formula; space group; case; expt.; theory; remark; net magnetization [μB/atom]
CoCaF5; Immm; -; -; LDA+U; -; 0.00
Zn2V3MnO8; R-3m; +1.5% biaxial strain in the (0001) plane, other dimensions held; -; r²SCAN; -; 0.71
americium oxychloride (AmOCl); -; 2D sheet; -; PBEsol; -; 2.00
AuCo2Sn2; Pmma; -; -; mBEEF; doubtful: the cells may be in different spin or electronic states, so their differences needn't come from the stated change; 0.24
CoIrRu4; P3m1; -; -; LDA; -; 0.21
Ni2MnGa; Fm-3m; -; saturation moment per atom = 1.04 μB; r²SCAN; -; 1.18
TaCr2AlC2; P63/mmc; -; -; r2SCAN+rVV10; -; 0.64
MoV2TaO6; R3; -; -; HSE06; doubtful: the cells may differ in a second way, such as a distortion that only some of them made, so their differences needn't come from the stated change; 0.30
InCoFe; P3m1; -; -; PBEsol; -; 1.07
Co2MnPd; P4/nmm; -; -; r²SCAN; -; 1.88
VTiZrHfS8; P2/m; -; -; HSE06; -; 0.08
GdKTe2; R-3m; -; -; LDA; -; 1.75
RbCr5S8; C2/m; +1.5% biaxial strain in the (001) plane, other dimensions held; -; mTASK; -; 1.07
CoFeSi; P3m1; -; -; PBEsol+SOC; -; 0.94
Al5Cu2Ni2Co; P4mm; -; -; LDA; -; 0.04
VBaO3; Pm-3m; -; -; PBEsol; doubtful; 0.06